{"formula": "HfSiO4", "sg": "I41/amd", "case": "Au on Hf's site", "xc": "DD-RSH-CAM", "distance from the Au atom to its nearest neighbour, O (charge -1) [Å]": 2.02, "displacement of the Au atom from the lattice site (charge -1) [Å]": 0.11, "distance from the Au atom to its nearest neighbour, O (charge -2) [Å]": 2.19, "displacement of the Au atom from the lattice site (charge -2) [Å]": 0.00, "distance from the Au atom to its nearest neighbour, O (charge -3) [Å]": 2.30, "displacement of the Au atom from the lattice site (charge -3) [Å]": 0.01}